We ran r2SCAN+rVV10 on the beryllium cadmium tin arsenide BeCdSn$_{2}$As$_{4}$ (I$\bar{4}$2m, No. 121) and found that its elongation of the equilibrium crystal habit is 1, its flatness of the equilibrium crystal shape is 1.067, its dominant facet family's share of the equilibrium crystal shape (ECS) area is 47 %, its Wulff-shape surface energy Σγ_hkl A$_{hkl}$/ΣA_hkl is 0.84 J/m², its formation energy of a 5 nm nanoparticle is -0.045 eV/atom and its sphericity (Wulff construction) is 0.96.
We ran r2SCAN+rVV10 on mohite (dicopper tin trisulfide) and found that its elongation of the equilibrium crystal habit is 1.05, its flatness of the equilibrium crystal shape is 1.044, its dominant facet family's share of the equilibrium crystal shape (ECS) area is 31 %, its Wulff-shape surface energy Σγ_hkl A$_{hkl}$/ΣA_hkl is 0.54 J/m², its formation energy of a 5 nm nanoparticle is -0.339 eV/atom and its sphericity (Wulff construction) is 0.92.
When the barium ruthenium oxide Ba$_{3}$Ru$_{2}$O$_{7}$ (I4/mmm, No. 139) is calculated with r2SCAN, the elongation of the equilibrium crystal habit is 1, the flatness of the equilibrium crystal shape is 1.99, the dominant facet family's share of the equilibrium crystal shape (ECS) area is 51 %, the Wulff-shape surface energy Σγ_hkl A$_{hkl}$/ΣA_hkl is 0.706 J/m², the formation energy of a 5 nm nanoparticle is -2.099 eV/atom and the sphericity (Wulff construction) is 0.81.
When mitrofanovite Pt$_{3}$Te$_{4}$ (R$\bar{3}$m, No. 166) is calculated with r2SCAN+D4, the elongation of the equilibrium crystal habit is 1, the flatness of the equilibrium crystal shape is 2.97, the dominant facet family's share of the equilibrium crystal shape (ECS) area is 52 %, the Wulff-shape surface energy Σγ_hkl A$_{hkl}$/ΣA_hkl is 0.55 J/m², the formation energy of a 5 nm nanoparticle is -0.287 eV/atom and the sphericity (Wulff construction) is 0.77.